Calculated properties

G0W0@ωB97X-D3(BJ)//ωB97X-D3(BJ) gives gaseous Zn(dmp)2 (name: bis(3-dimethylaminopropyl)zinc) (remark: not checked against measurements) a BE of occupied level 2 (levels counted from the highest, degeneracies grouped) of 7.9 eV, a BE of occupied level 3 (levels counted from the highest, degeneracies grouped) of 9.1 eV, a BE of occupied level 4 (levels counted from the highest, degeneracies grouped) of 10.5 eV, a BE of occupied level 5 (levels counted from the highest, degeneracies grouped) of 11.2 eV, a BE of occupied level 6 (levels counted from the highest, degeneracies grouped) of 11.4 eV and a BE of occupied level 7 (levels counted from the highest, degeneracies grouped) of 12.5 eV.
harmonic transition-state theory on rev-vdW-DF2 predicts that MoCl5* + Si* → MoCl4* + SiCl* over Mo(321) at an Si precoverage of 5.4 per nm² (simulation cell of 1.11 nm² in the surface plane) (remark: this method missed its lab check on clean surfaces' barriers; an adsorbed state may be short-lived; it may split as it lands; a lower minimum lies just before the saddle; may be too fast, as any rise to the separated fragments isn't counted) has a log10 of the forward reaction rate per site in s⁻¹ at unit coverages and 200 °C of 12.7, a log10 of the forward reaction rate per site in s⁻¹ at unit coverages and 300 °C of 12.6 and a log10 of the forward reaction rate per site in s⁻¹ at unit coverages and 400 °C of 12.6.